First-principles data

formula, case, method, remark, activation energy relative to the separately adsorbed reactants [eV]
the reaction CCHCHC* + O* → CCHCC* + OH* on Rh(211), -, RPBE//rev-vdW-DF2, "the barrier may be too low, as DFT didn't follow the whole path", 1.53
the reaction Mo(CH2CHCH2)Cp(CO)2* + H* → Mo(CH2CHCH2)(CO)2* + CpH* on Mo(110) precovered with 4.6 H per nm², 1.75 nm² cell, optB88-vdW//rev-vdW-DF2, "the same calculation in rev-vdW-DF2 missed its lab check on clean surfaces' barriers; a bond is so stretched that an adsorbate may be little more than its pieces; an adsorbed state may be short-lived; the barrier may be far too high, as the path may not begin at the reactant's lowest pose; the barrier may be too low, as DFT didn't follow the whole path; DFT didn't follow the whole path", 2.87
surface reaction (CH3)2NNH2(ads) + O(ads) → CH3N(CH2)NH2(ads) + OH(ads) on Ru(0001), -, optB88-vdW//rev-vdW-DF2, the same calculation in rev-vdW-DF2 missed its lab check, 1.48